Q: What does hybrid DFT (HSE06) give for La2Cu2Ti3O10 [Cmce]?
A: The energy of formation is -2.90 eV per atom.

Q: What does DFT (r2SCAN) give for Ti2Zn5Al [I4/mmm]?
A: The energy of formation is -0.29 eV per atom.

Q: What does DFT (r2SCAN) give for Ti3C2O [P63/mmc]?
A: The energy of formation is -1.63 eV per atom.

Q: What does DFT (r2SCAN) give for MgPd2Ga [I4/mmm]?
A: The energy of formation is -0.71 eV per atom.

Q: What does r²SCAN+rVV10 give for Be2GeTe4 [I-4]?
A: The energy of formation is -0.24 eV per atom.

Q: What does r²SCAN+U+rVV10 give for TiWSiO4(PO4)2 [P-1]?
A: The energy of formation is -2.63 eV per atom.

Q: What does DFT (r2SCAN) give for double perovskite Ba2YSbO6 [Fm-3m]?
A: The energy of formation is -2.95 eV per atom.

Q: What does DFT (r2SCAN) give for Lu17Al15O48 [P-1]?
A: The energy of formation is -3.60 eV per atom.

Q: What does r²SCAN+rVV10 give for K2SiTeO6 [R3]?
A: The energy of formation is -1.99 eV per atom.

Task: estimate the DFT (r2SCAN) result for bixbyite indium oxide (no spin).
Answer: energy of formation -1.85 eV per atom
In the lab, In2O3 (Ia-3) shows a formation enthalpy of -930.9 kJ/mol (298 K).

Task: estimate the DFT (r2SCAN) result for ScNi4Si [P63/mmc].
Answer: energy of formation -0.46 eV per atom

Q: What does DFT (r2SCAN) give for LuAsO3 [Pnma]?
A: The energy of formation is -2.55 eV per atom.

Q: What does DFT (r2SCAN) give for TiPt5Al [P4/mmm]?
A: The energy of formation is -0.90 eV per atom.

Q: What does DFT (r2SCAN) give for BaRu2Sb2 [I4/mmm]?
A: The energy of formation is -0.53 eV per atom.

Task: estimate the DFT (r2SCAN) result for V2Re [P42/mnm].
Answer: energy of formation -0.16 eV per atom

Q: What does r²SCAN+rVV10 give for Ba5Bi3O [I4/mcm]?
A: The energy of formation is -1.59 eV per atom.